DFT results

Compound & Space group & Case & Theory & Result \\
\hline
Hf3ZrS7Te & P3m1, #156 & arsenic at the sulfur position (site 4 of 7), 1 in 28 & HSE06+D3(BJ) & substitution energy E_sub 3.15 eV \\
BiO2 (dibismuth tetroxide) & P-1, #2 & rhenium at the bismuth position (6-fold site), 1 in 12 & r2SCAN+D3(BJ) & substitution energy E_sub -3.49 eV \\
Ba6NiAu & P-31c & (10-10) surface, 13.3 Å film & HSE06 hybrid DFT & DOS within ~0.2 eV of E_F 0.714 states/eV per atom \\
Cd2HgZn2Se5(11-20) surface & R3m, #160 & 6.3 Å film & r2SCAN+D4 & ionisation energy 5.83 eV \\